According to DFT (r2SCAN), Pm2NdCe3N6 [C2/m] has an average net Bader charge per Ce atom of 1.83 e, an average net Bader charge per Nd atom of 1.75 e, an average net Bader charge per Pm atom of 1.76 e and an average net Bader charge per N atom of -1.79 e.

At the r2SCAN+U level, K2CoV2O7 [P-421m] shows a total magnetic moment per atom of 0.25 μ_B/atom.

At the r2SCAN+U+rVV10 level, Mn3Cs4Cl10 [I4/mmm] shows a Mn–Cl nearest-neighbor distance of 2.51 angstrom and a Cs–Cl nearest-neighbor distance of 3.46 angstrom.

At the hybrid DFT (HSE06) level, Sn2Au2Sr3 [C2/m] shows a calculated band gap of 0.00 eV.

According to DFT (r2SCAN), CoTi2Zr [Cmcm] has a Bader volume averaged over Zr sites of 18.0 Å^3, a Bader volume averaged over Ti sites of 13.6 Å^3 and a Bader volume averaged over Co sites of 21.9 Å^3.

According to DFT (r2SCAN), CaAuO2 [C2/m] has an E above hull of 84 meV per atom, a crystal binding energy relative to isolated atoms of 4.51 eV/atom, a calculated density of 7.95 g/cm³ and a formation energy E_f calculated with spin–orbit coupling (SOC) of -1.717 eV/atom.

According to r2SCAN shifted to the HSE06 gap, Tl2Cr2TeS6 [C2/m] has a refractive index (589 nm, 37° from c) of 2.94, a n (E ∥ b, λ = 589 nm) of 3.20 and a n(589 nm) at 23° from the a axis of 3.39.

According to hybrid DFT (HSE06), VBaRbS4 [P21/m] has a calculated E_g^dir of 2.58 eV and a calculated SOC-corrected band gap of 2.50 eV.